trigonal SnGe15 (space group P3m1) by r2SCAN → calculated electronic gap between occupied and empty levels 0.000 eV
BiIn2SbTe6, neutral In antisite on the Te site (next to 2 Bi and 1 In) in a sheet, 20 atoms per supercell by PBE → calculated electronic gap between occupied and empty levels 0.000 eV
trigonal InSb (space group P3m1) by PBE → calculated electronic gap between occupied and empty levels 0.000 eV
CuPt-ordered InGaSb2, Pb atom occupying an In lattice site, substituted fraction x = 1/7 by LDA → calculated electronic gap between occupied and empty levels 0.000 eV
tetragonal BiF5 (space group I4/m) by HSE06@PBE → calculated electronic gap between occupied and empty levels 4.008 eV
monoclinic Sn4GeSeTe4 (space group Cm), neutral Se antisite on the Sn site (site 4 of 4), 30 atoms per supercell by LDA → calculated electronic gap between occupied and empty levels 0.000 eV
GaSBr, As atom occupying a S lattice site in a sheet, 25% As-doped by HSE06 (remark: doubtful: the moment doesn't fit the electron count, so bands are partly filled on this k-mesh) → calculated electronic gap between occupied and empty levels 0.000 eV, total magnetization of the cell 0.778 μ_B, largest atomic spin magnetic moment 0.207 μ_B
trigonal MgZn5O6 (space group P3m1), N atom occupying an O lattice site (site 5 of 6), 16.7% N-doped by PBEsol+D3 → calculated electronic gap between occupied and empty levels 0.000 eV